crystal & space group & system & functional & result \\
\hline
GaAl2B2N5 & R3m & - & LDA & reciprocal of the direction-averaged inverse hole effective mass 0.878 mₑ \\
tetragonal NiRhNb & I4mm & cell parameters taken from NbRhAu & HSE06 & electronic DOS in a window of about ±0.2 eV centered on the Fermi energy 0.390 states/eV per atom; average band velocity magnitude at E$_{F}$ 4.233 10⁵ m/s \\
tetragonal CuRhYSi$_{2}$ & I$\bar{4}$m2 & - & PBEsol & electronic DOS in a window of about ±0.2 eV centered on the Fermi energy 0.585 states/eV per atom; shear modulus (VRH average) 64.62 GPa; polycrystalline Young's modulus (Hill) 168.9 GPa; elastic stiffness coefficient c$_{11}$ 217.8 GPa; elastic stiffness coefficient c$_{12}$ 80.52 GPa; elastic stiffness coefficient c$_{13}$ 123.8 GPa \\
KRb3H4Po4 & Imm2 & - & LDA & formation energy from the elements -0.53 eV atom⁻¹ \\